First-principles data

PBEsol at r²SCAN's lattice run on low quartz (SiO2), defect pair of the H interstitial and Ge at the Si position, charge -1, C1 symmetry, local vibrational mode: the highest of 2, mainly a stretch of O-H (remark: the structure may be metastable in r2SCAN; rough, as the stretch pulls hard on its neighbours) finished: harmonic frequency ω = 3029 cm⁻¹
rev-vdW-DF2//r²SCAN+rVV10 run on Si(111) with a full layer of H, one on each top Si atom, etch step (*Si)GeH(OH)2 + HF(g) → *SiH + GeHF(OH)2(g) (HF breaking the last Ge-Si back bond), lateral cell area of 1.15 nm² (remark: not checked against measurements) finished: binding energy of the reactant on the surface before reaction (negative if bound) = -0.51 eV, E_rxn, isolated reactants to isolated products = -0.17 eV, reaction energy from the separated reactants to the adsorbed products, before desorption = -0.39 eV, product desorption energy = 0.22 eV
harmonic transition-state theory on RPBE//rev-vdW-DF2 run on surface step NH3* + F* → NH2* + HF* on the N/Ti-terminated (100) face of TiN (remark: freeing the products takes more than this barrier; a lower minimum lies just before the saddle; a reactant or product has no intact minimum) finished: log10 of the forward rate constant in site⁻¹ s⁻¹ at 200 °C and unit coverages = -4.4, log10 of the forward rate constant in site⁻¹ s⁻¹ at 300 °C and unit coverages = -1.3, log10 of the forward rate constant in site⁻¹ s⁻¹ at 400 °C and unit coverages = 0.9
rev-vdW-DF2 run on clean (101) facet of anatase-phase TiO2, ordered monolayer of the phosphonic acid C2H7O3P (R-PO(OH)2 → RPO3H* + H*, R = ethyl, H* on a surface anion), molecular coverage 3.45 nm⁻², 2 per periodic cell (remark: not checked against measurements) finished: monolayer formation energy per molecule from the uncoated substrate and the vapor (negative values favorable) = -2.29 eV, area-normalized reaction energy with respect to the uncoated substrate and the vapor (negative values favorable) = -7.9 eV/nm²
HSE06 on r²SCAN geometries run on amorphous In-Ga-Zn oxide (In:Ga:Zn = 3:1:1), O atom (bonded to 3 In at 2.09 to 2.14 Å), defect-free, quenched sample 4 (remark: such values missed their lab check; a learned potential made the glass) finished: electric quadrupole coupling constant C_Q of the O-17 nucleus = 5.93 MHz
transition-state theory on optB88-vdW//r²SCAN+rVV10 run on a-HfO2 slab with 6.7 surface OH per nm², tetrakis(dimethylamido)hafnium adsorbed on a full inhibitor layer of trimethoxy(phenyl)silane (bound by SiPh(OMe)3 + H* → SiC8H11O2* + CH4O; 2.5 per nm²), lateral cell area: 1.19 nm² (remark: not checked against measurements; one patch of a glass that a learned potential made; with estimated vibrations) finished: activation energy for molecular desorption from the Arrhenius equation at 250 °C = 0.98 eV, log10[k_des,mol (s⁻¹)] at 150 °C = 7.4, log10[k_des,mol (s⁻¹)] at 250 °C = 9.6, log10[k_des,mol (s⁻¹)] at 350 °C = 11.1
r²SCAN+rVV10 run on substitutional defect Se_Hf in an unsupported 1T-HfSe2 sheet one monolayer thick (remark: depends on the cell's size; not checked against measurements) finished: formation energy when neutral (from solid Se and hcp Hf) = 5.40 eV, E_f (q = 0, Hf-rich) = 7.60 eV, E_f (q = 0, Se-rich) = 1.00 eV
optB86b-vdW run on bilayer of H-WSTe (S-W-Te from the bottom) on MoSe2 in AbA AcA stacking, anion positions in capital letters, lowest plane first, strained to remove the lattice mismatch (remark: not checked against measurements) finished: potential step ΔV (upper minus lower vacuum) = 1377.3 mV
HSE06 (partly with r²SCAN force constants) + T-matrix and Boltzmann transport run on MgO, Al interstitial, defect charge +3, carrier-phonon scattering not included (remark: the same calculation in r2SCAN missed its lab check on dopants that give free carriers; the defect's scattering is probably a little low) finished: κ_lat(300 K) at a defect concentration of 1×10¹⁷ cm⁻³ = 54.8 W/(m·K), κ_ph (T = 300 K, n_def = 1 × 10¹⁸ cm⁻³) = 54.3 W/(m·K), k_L (300 K, defect conc. 1e19 cm⁻³) = 50.0 W/(m·K), κ_latt(300 K) at a defect concentration of 1×10²⁰ cm⁻³ = 31.7 W/(m·K), lattice thermal conductivity κ_L (300 K, 1e21 defects/cm³) = 13.2 W/(m·K)
RPBE run on the Si adatom on Lu-terminated CrB-type LuSi(010), ideal cut, lowest-energy termination (remark: not checked against measurements; this ideal face wouldn't be stable in equilibrium) finished: E_form^eff (T = 300 °C, vs. bulk crystal at exact stoichiometry) = -0.45 eV
r²SCAN with HSE06 band edges run on 4H-SiC [P63mc], interstitial Cu, with the pure elements as reservoirs (remark: a lower state may be missing; not checked against measurements) finished: formation energy with the Fermi level at midgap = 4.78 eV, q minimizing the formation energy E_f(q) at E_F = E_g/2 above the VBM = 1 e
r²SCAN+rVV10 run on freestanding Hf0.5Zr0.5O2 membrane with (001) faces and 6 cation layers, derived from the antipolar orthorhombic Pbca polymorph, -1.5% equibiaxial strain, adsorbate-free, plane-by-plane Hf/Zr alternation, hkl relative to a 10.0 × 5.2 × 5.1 Å cell (remark: this method missed its lab check) finished: (d_1,2 − d_bulk)/d_bulk for cation planes numbered from the surface (mean over both sides of the slab) = -9.5 %, (d_2,3 − d_bulk)/d_bulk for cation planes numbered from the surface (mean over both sides of the slab) = 1.9 %, (d_3,4 − d_bulk)/d_bulk for cation planes numbered from the surface (mean over both sides of the slab) = 0.1 %